{"compound": "Pd2 Se3 Tl1", "space_group": "P-3m1", "system": "neutral Tl-site vacancy, Tl-rich", "method": "DFT-r2SCAN", "formation enthalpy [eV]": 1.2}
{"compound": "MnCl2·H2O", "space_group": "Pnma", "system": "neutral Mn vacancy, Mn-rich", "method": "r²SCAN+U+rVV10", "net magnetic moment change Δμ [μB]": 7}